formula; space group; theory; result
VRh6Zn; P4/mmm; r2SCAN meta-GGA; "3d-projected local density of states at the Fermi level per eV per vanadium atom 1.14; 4d-projected local density of states at the Fermi level per eV per rhodium atom 1.02; 3d-projected local density of states at the Fermi level per eV per zinc atom 0.040"
intermetallic CaTa₂Rh₃; P4/mmm, no. 123; r2SCAN meta-GGA; "magnitude of e²qQ/h at the Ta site 629 MHz; highest zero-field quadrupole resonance frequency of the Ta nuclei 135 MHz"
Dy2GeTaN5; Cmc21; r2SCAN meta-GGA; "conduction-band density-of-states effective mass 0.51 mₑ; N_c at 300 K 9e+18 cm⁻³; energy separation to the next conduction band 1.07 eV; effective hole mass 0.87 mₑ; hole DOS mass m_dh 0.91 mₑ; effective valence band density of states (300 K) 2.2e+19 cm⁻³"
tokyoite (Ba₂MnV₂O₈(OH)); -; r²SCAN+U; magnetic moment at the Mn site 3.35 Bohr magnetons
C₁₂H₁₈IN; P2₁, no. 4; r²SCAN+rVV10; "mean C Bader volume 10.0 Å3; mean H Bader volume 6.5 Å3; mean N Bader volume 7.2 Å3; mean I Bader volume 54.3 Å3"
TlSb(SO₄)₂; P3̄, no. 147; r2SCAN meta-GGA; "mean Tl Bader volume 30.9 Å3; mean Sb Bader volume 15.7 Å3; mean S Bader volume 3.6 Å3; mean O Bader volume 16.4 Å3"
Ag₄AuSb (silver gold antimonide); Pm, no. 6; r2SCAN meta-GGA; enthalpy of formation 0.05 eV atom⁻¹
Fe2IrSi; Immm; r2SCAN meta-GGA; "unscreened free-carrier plasma energy ħω_p 5.46 eV; lowest principal unscreened plasma frequency 4.30 eV; lowest-energy plasmon 21.21 eV; absorptance averaged over the solar spectrum in the opaque limit 44 %; light transmittance τ_v of a 10 nm layer 25 %; energy width ΔE of the hyperbolic window 0.00 eV"
BiMg₃₀VO₃₂ (bismuth magnesium vanadium oxide); P4/mmm, no. 123; r²SCAN+U; enthalpy of formation -2.86 eV atom⁻¹
YbTaO₄ (ytterbium tantalum oxide); P2/c, no. 13; r2SCAN meta-GGA; "dE_g/dP 8.9 meV/GPa; calculated hydrostatic deformation potential of the gap (dE_g/dlnV) -1.32 eV; calculated change in the smallest direct energy gap per unit volumetric strain -1.24 eV; d ln M/d ln V 0.01; bulk modulus 148 GPa"
K₅BaI₆ (potassium barium iodide); C2/m, no. 12; r²SCAN+rVV10; "mean K Bader volume 22.9 Å3; mean Ba Bader volume 32.6 Å3; mean I Bader volume 61.3 Å3"
C₂₂H₂₈F₂O₉; C2, no. 5; r²SCAN+rVV10; electron band mass 2.60 mₑ